AgGe63 in P-43m by r2SCAN => bulk modulus 69 GPa
tetragonal Ta2Cr in I4/mmm, tetragonal by r2SCAN+rVV10 => bulk modulus 215 GPa
TlGeF3 in P1 by r2SCAN+rVV10 => bulk modulus 15 GPa
cubic Co2PdS4 in Fd-3m, cubic by r2SCAN => bulk modulus 129 GPa